Simulation summary

compound; space group; functional; result
Sc2Rh3In; P-3m1; anisotropic Eliashberg theory in r2SCAN; anisotropic Migdal–Eliashberg critical temperature Tc (r²SCAN, SOC-corrected where applicable) 0.0 K
tetragonal Li2Sr2Nb3O10; I4/mmm, #139; r2SCAN+rVV10; bulk modulus K 129 GPa